Calculated properties

When an O atom (bonded to 1 In, 1 Ga and 2 Zn at 1.93 to 2.15 Å) in InGaZnO4 in the amorphous phase (defect-free, quenched sample 3) is calculated with LAK on r²SCAN geometries (remark: such values missed their lab check; a learned potential made the glass), the quadrupole coupling C_Q of ¹⁷O is 2.56 MHz.

When tricarbonyl(trimethylenemethane)ruthenium adsorbed on a full inhibitor layer of (dimethylamino)trimethylsilane (bound by SiMe3(NMe2) → SiC5H14N* + ½ H2; 2.0 per nm²) on bare Co(0001) (1.47 nm² cell) is calculated with r²SCAN+rVV10 (remark: not checked against measurements; it binds more strongly between the inhibitors), the molecular adsorption energy (negative if bound) is -0.69 eV.

We ran r²SCAN+rVV10 on the reaction SiH4(g) → SiH3* + H* (dissociative adsorption; SiH3 goes to the Al atom and H to the N atom) at two top atoms that surface each other across a trough (bare Al and bare N) on clean (10-10) face of AlN (1.23 nm² cell) (remark: this method missed its lab check on barriers) and found that its activation barrier (from the adsorbed state) is 0.57 eV, its transition-state energy (relative to the separated reactants) is 0.02 eV and its reverse barrier is 1.60 eV.

When the gas-phase dissociative ionization e⁻ + IrCp(CO)(py) → IrCp(py) + CO⁺ + 2 e⁻ (py: pyridine) is calculated with PBE0-D3(BJ)//ωB97X-D3(BJ) (remark: not checked against measurements), the thermochemical threshold energy at 0 K is 15.34 eV.

When a P-for-Cu substitution (P(Cu)) in Cu2O in Pn-3m, #224 is calculated with r²SCAN with HSE06 band edges, the zero phonon line (electron capture at charge +2) is 1.67 eV, the relaxation energy (electron capture at charge +2) is 0.09 eV and the emission width at 300 K (electron capture at charge +2) is 0.16 eV.

We ran ωB97M-V//ωB97X-D3(BJ) on gaseous TiCl3(SMe) (name: trichloro(methanethiolato)titanium) and found that its Ti 3d share of the extra electron's orbital in the relaxed anion is 78 %, its Cl 3p share of the extra electron's orbital in the relaxed anion is 13 %, its share of the extra electron's orbital in the relaxed anion that lies outside the free atoms' occupied shells is 8 % and its root-mean-square radius of the extra electron's orbital in the relaxed anion is 1.3 Å.

We ran DFT (r2SCAN) on (C, O)-codoped wurtzite Al0.75Sc0.25N (2.08% and 2.08% of anion sites, respectively) (stress-free, one quasi-random Al36Sc12CN46O cell) (remark: not checked against measurements) and found that its lattice constant a is 3.232 Å and its lattice constant c is 4.985 Å.

When the aqueous cleavage of the Ge-Ge bond of Ge(GeH3)(OH)2-GeH3 (a cluster model of germanium) by F⁻ (3 further explicit waters, etchant at 1 mol/L, direct path with no adduct) is calculated with LC-ωPBE-D3(BJ)/SMD//B3LYP-D4 (remark: this method missed its lab check; ωB97M-V's barriers for Ge and SiGe are far above those from measured etch rates), the Gibbs energy barrier at 25 °C (largest rise from the reactants or any minimum reached first) is 131.3 kJ/mol and the log10 of the Eyring rate per bond in s⁻¹ (25 °C, 1 mol/L of etchant) is -10.2.

We ran LAK on HfV2H4 in I41/a (r2SCAN structure) and found that its ballistic conductance per area (across the (001) plane) is 0.426 ×10¹⁵ S/m², its ballistic conductance per area (across the (100) plane) is 0.552 ×10¹⁵ S/m², its ballistic conductance per area (across the (110) plane) is 0.542 ×10¹⁵ S/m², its ballistic conductance per area (across the (101) plane) is 0.543 ×10¹⁵ S/m² and its ballistic conductance per area (across the (111) plane) is 0.547 ×10¹⁵ S/m².

We ran PBEsol (partly with r²SCAN force constants) + T-matrix and Boltzmann transport on a P-for-B substitution (P(B)) in zinc blende BN (neutral, 1e20 defects/cm³) (remark: the same calculation in r2SCAN missed its lab check; from a small supercell, whose images affect the defect strongly) and found that its mean phonon-defect scattering rate from the mass change alone (3 THz) is 0.065 ns⁻¹, its mean phonon-defect scattering rate from the mass change alone (4 THz) is 0.23 ns⁻¹, its mean phonon-defect scattering rate from the mass change alone (6 THz) is 1.5 ns⁻¹, its mean phonon-defect scattering rate from the mass change alone (8 THz) is 7.4 ns⁻¹, its mean phonon-defect scattering rate from the mass change alone (12 THz) is 120 ns⁻¹ and its mean phonon-defect scattering rate from the mass change alone (16 THz) is 79 ns⁻¹.

We ran LAK on r²SCAN geometries on an O atom (bonded to 3 Ga; 2.76 Å from the defect) at an O vacancy holding one H (charge +1; as H on metal; the missing O was bonded to 3 Ga; nearest metals Ga at 1.7 Å, Ga at 1.9 Å, Ga at 2.1 Å, Ga at 3.3 Å and Ga at 3.4 Å) in amorphous Ga2O3 (remark: such values missed their lab check; a learned potential made the glass) and found that its quadrupole coupling C_Q of ¹⁷O is 5.60 MHz.

We ran a mean-field microkinetic model on optB88-vdW//rev-vdW-DF2 (worse than guessing on published processes) on ABC-type thermal CoAl ALD on Al/Co-terminated CoAl(110) (A = CoH(PF3)4, B = Al(N(CH3)2)3, C = H2) (doses: 10 Pa for 2 s then 100 Pa for 10 s then 100 Pa for 10 s, with 5 s purges) (remark: this model missed its lab check; growth from the precursor alone may be false; no growth of CoAl, with solid AlF3 favoured; that may be false, as this functional puts deposition too far uphill; not yet steady) and found that its net Al growth per cycle (100 °C) is 0.00 atoms/nm², its net Co growth per cycle (100 °C) is 0.00 atoms/nm², its net Al growth per cycle (200 °C) is 0.00 atoms/nm² and its net Co growth per cycle (200 °C) is 0.017 atoms/nm².